Simulation summary

the gas-phase dissociative ionization e⁻ + MeOCH2CH2OMe → CH3OCH2CH2O + CH3⁺ + 2 e⁻ (parent molecule: 1,2-dimethoxyethane) was studied in B2GP-PLYP-D3(BJ)//ωB97X-D3(BJ) (remark: this method's mean absolute error is over its lab check's limit), where its thermochemical threshold at 0 K equals 13.19 eV.
Within B2GP-PLYP-D3(BJ)//ωB97X-D3(BJ), dissociative ionization of gaseous HfHCl$_{2}$ into HfCl$_{2}$ + H⁺ + 2 e⁻ by electron impact (remark: not checked against measurements; spin-contaminated) is found to have a thermochemical threshold at 0 K of 16.55 eV.